Computed values

Sr2CdO3 (Immm) / r²SCAN / electron effective mass m*: 0.40 m_e